DFT results

Crystal  Space group  Case  Functional  Result
monoclinic P2Pd  C2/c, monoclinic  -1.6% axial strain in the [001] direction  GGA-PBEsol  strain energy E_s 4.030 meV per atom; uniaxial stress σ (positive in tension) -4.888 GPa
orthorhombic Ag4AuPd3Sc4  Imm2, orthorhombic  -  GGA-PBEsol  mean atomic volume 17.4 Å^3/atom